Simulation summary

* orthorhombic Ge2ZrNbO6 (Amm2): DFT-PBE formation enthalpy -2.1 eV atom⁻¹
* ordered ZrS1.5Se0.5, free-standing 2D crystal, isotropic in-plane strain of -0.8%: LDA+SOC CBM depth below vacuum 6.0 eV
* CuAu-ordered InGaSb2 (P-4m2): optB86b-vdW (remark: doubtful: it includes the strain energy of another functional's geometry) formation enthalpy -0.1 eV atom⁻¹
* orthorhombic Fe2Pt3Ni3 (Cmmm), at 10 GPa: DFT-PBE mean atomic volume 13 Å³/atom
* orthorhombic TiNb2CN2 (Imm2), uniaxially strained by +2.25% along [001], zero transverse strain: DFT-PBE density of states N(E) averaged over approximately EF ± 0.2 eV 0.349 states/eV per atom
* trigonal ordered Cd0.5Zn0.5Te (P3m1), -1% equibiaxial strain in (0001): PET-MAD-S 1.6 (machine-learned potential) E_strained − E_unstrained 1.528 meV atom⁻¹, average in-plane stress (σxx + σyy)/2 (tensile > 0) -0.790 GPa
* rhombohedral Ag6BiSbSe6 (R3), +1.5% [11-20]/[1-100] shear strain: DFT-PBE average nearest-neighbor distance ⟨dNN⟩ 2.618 Å, smallest first-neighbour distance of silver 2.600 Å, longest Ag bond length in the first coordination shell 3.301 Å
* orthorhombic Ir3Cu4Al5 (Cmm2): DFT-PBEsol calculated band gap 0.0 eV
* chalcopyrite BeSiN2 (I-42d), +1.6% uniaxial strain along [001]: DFT-PBE electron effective mass 0.38 m0
* rhombohedral copper antimony disulfide (R-3m): PET-OMat-S (machine-learned potential) Hill-averaged shear modulus GH 8.76 GPa, Young's modulus (Voigt–Reuss–Hill average) 25.26 GPa, elastic constant C11 94.34 GPa, elastic constant C12 67.80 GPa, elastic constant C13 58.92 GPa, elastic constant C33 95.14 GPa
* monoclinic MgHfSi2O7 (C2): MACE-MPA-0 (machine-learned potential) formation enthalpy -3.2 eV atom⁻¹
* cubic MoCrTe6 (Fm-3m): PET-OMat-S (machine-learned potential) softest optical mode frequency at q = 0 (negative if unstable) -147.7 1/cm
* tetragonal YFe4Al8 (I4/mmm), +0.8% equibiaxial strain in (001): DFT-PBEsol mean atomic volume 14 Å³/atom
* Pt2Ni2GeSi3 (Pm), +0.5% uniaxial strain along [010]: DFT-PBEsol longest Ge bond length in the first coordination shell 2.822 Å, mean strain normal to the load axis -0.190 %
* trigonal ordered Sn0.5Si0.5C (P3m1): DFT-PBEsol formation enthalpy 0.4 eV atom⁻¹
* tetragonal W2MoPd3Si3 (I4mm): MS2 calculated band gap 0.0 eV
* rhombohedral MnBi2P2I2 (R-3m), -1.5% biaxial (0001) strain at constant perpendicular cell length: rev-vdW-DF2 average nearest-neighbor distance ⟨dNN⟩ 2.866 Å, smallest first-neighbour distance of phosphorus 2.655 Å, longest P bond length in the first coordination shell 2.821 Å
* monoclinic Sr4LaV5O15 (C2/m): PBE+U magnetic moment per atom 0.2 Bohr magnetons per atom
* rhombohedral Li4Au2GaPb (R3m): PW91 calculated band gap 0.0 eV
* zirconium diselenide, free-standing 2D crystal: GFN1-xTB (tight binding) (remark: without LO-TO splitting) highest phonon wavenumber at q = 0 (without LO–TO splitting) 208 1/cm
* tetragonal Co2NiFe (I4/mmm): DFT (LDA) (remark: doubtful: it includes the strain energy of another functional's geometry) formation enthalpy 0.0 eV atom⁻¹
* w-BN (P63mc), -0.75% biaxial strain in the (0001) plane: HSE06@PBE calculated band gap 6.5 eV; vs observed: unstrained BN (h-BN, P63/mmc): band gap = 6.1 eV
* Cd5S2Se2Te (I-4m2), +0.75% biaxial strain in the (100) plane: r2SCANh calculated smallest valence-to-conduction band gap at the same k-point 1.402 eV
* rhombohedral ordered Ge0.2Si0.8 (R3m), +2.25% [11-20]/[1-100] shear strain: DFT-PBEsol calculated band gap 0.3 eV; vs observed: Ge0.2Si0.8 (alloy, amorphous): optical gap = 1.62 eV (film, hydrogenated (a-Si1-xGex:H), glow discharge)